DFT results

Crystal  Space group  Case  Functional  Remark  Fermi contact hyperfine coupling of ¹⁷⁵Lu [MHz]  Anisotropic ¹⁷⁵Lu hyperfine constant b (A∥ = a + 2b) [MHz]
monoclinic HfO2  P21/c  Lu on Hf's site next to Sc on Hf's site, charge -1, spin 1/2, about C1 symmetry, nucleus: Lu with 7 O at 2.14 to 2.33 Å, part of the defect, 2.24 Å from the atom with the most spin  r²SCAN on HSE06 geometries  this charge is never the stable one; the isotropic part lacks core polarization  -25.4  2.10